Q: What does r²SCAN give for a neutral vacancy on the N sublattice (V_N) in Mg2AsN3 in Cmc21 (site 4a at 0 0.37 0.87, N-rich)?
A: The defect formation energy is 2.31 eV.

Q: What does r²SCAN give for a neutral Gd vacancy in Gd6WO12 in R-3 (Gd-rich)?
A: The defect formation energy is 12.88 eV.

Task: estimate the r²SCAN result for a neutral vacancy on the P sublattice (V_P) in Ag3P11 in Cm (site 2a at 0.81 0 0.04, P-rich).
Answer: defect formation energy 1.24 eV

Task: estimate the r²SCAN result for a neutral Ca vacancy in Sr3CaIrO6 in R-3c (Ca-rich).
Answer: defect formation energy 5.54 eV

Q: What does r²SCAN give for a neutral vacancy on the Sr sublattice (V_Sr) in strontium pyrotantalate in Cmcm (site 4c at 0 0.55 0.25, Sr-rich)?
A: The defect formation energy is 9.76 eV.

Q: What does r²SCAN give for a neutral vacancy on the Si sublattice (V_Si) in β-triboron silicide (site 8h at 0 0.15 0.0, Si-rich)?
A: The defect formation energy is 3.08 eV.

Task: estimate the r²SCAN result for a neutral vacancy on the Al sublattice (v_Al) in 211 MAX phase vanadium aluminium carbide (Al-rich).
Answer: defect formation energy 2.99 eV

Q: What does r²SCAN give for a neutral vacancy on the Mn sublattice (V_Mn) in CaMn2As2 in P-3m1 (Mn-rich)?
A: The defect formation energy is 1.42 eV.

Q: What does r²SCAN give for a neutral vacancy on the Y sublattice (V_Y) in Y4MnOSe6 in P63mc (site 2b at 1/3 2/3 0, Y-rich)?
A: The defect formation energy is 6.63 eV.

Q: What does r²SCAN give for a neutral vacancy on the C sublattice (V_C) in Hf2(CN2)N2 in P-3m1 (C-rich)?
A: The defect formation energy is 3.59 eV.

Task: estimate the r²SCAN result for a neutral vacancy on the Hf sublattice (V_Hf) in HfSnO4 in Cmmm (Hf-rich).
Answer: defect formation energy 17.61 eV

Q: What does r²SCAN give for a neutral vacancy on the Ni sublattice (v_Ni) in VNiP in Pnma (Ni-rich)?
A: The defect formation energy is 0.96 eV.

Q: What does r²SCAN give for a neutral vacancy on the Hf sublattice (V_Hf) in Ca6HfO8 in Fm-3m (Hf-rich)?
A: The defect formation energy is 16.49 eV.

Task: estimate the r²SCAN result for a neutral vacancy on the O sublattice (V_O) in Ca2FeAlPO3 in P4/nmm (site 4f at 0.75 0.25 0.29, O-rich).
Answer: defect formation energy 6.18 eV

Task: estimate the r²SCAN+rVV10 result for a neutral vacancy on the Cd sublattice (V_Cd) in ordered CdTe0.5Se0.5 in P-4m2 (Cd-rich).
Answer: defect formation energy 2.92 eV

Task: estimate the r²SCAN result for a neutral vacancy on the S sublattice (V_S) in CuInGeS4 in I-4 (S-rich).
Answer: defect formation energy 1.83 eV

Q: What does r²SCAN give for a neutral vacancy on the As sublattice (V_As) in W2As3 in C2/m (site 4i at 0.39 0 0.87, As-rich)?
A: The defect formation energy is 2.11 eV.

Q: What does r²SCAN give for a neutral Al vacancy in Hf2Al3 in Fdd2 (site 8a at 0 0 0.13, Al-rich)?
A: The defect formation energy is 2.39 eV.

Q: What does r²SCAN+U give for a neutral vacancy on the Cr sublattice (V_Cr) in Cr2(PO4)(P2O7) in C2/c (Cr-rich)?
A: The defect formation energy is 10.97 eV.

Task: estimate the r²SCAN result for a neutral vacancy on the Ga sublattice (V_Ga) in Y3Mg3PdGa2 in P-62m (Ga-rich).
Answer: defect formation energy 2.18 eV

Task: estimate the r²SCAN result for a neutral P vacancy in B6P in R-3m (P-rich).
Answer: defect formation energy 6.51 eV

Q: What does r²SCAN give for a neutral vacancy on the O sublattice (V_O) in rhombohedral barium metatitanate (O-rich) (remark: may be in an excited spin state)?
A: The defect formation energy is 5.72 eV.

Task: estimate the r²SCAN result for a neutral vacancy on the In sublattice (V_In) in YPt4In4 in P63/mmc (site 4f at 1/3 2/3 0.54, In-rich).
Answer: defect formation energy 2.10 eV

Q: What does r²SCAN give for a neutral vacancy on the Sr sublattice (V_Sr) in SRO327 in I4/mmm (site 4e at 0 0 0.18, Sr-rich)?
A: The defect formation energy is 5.27 eV.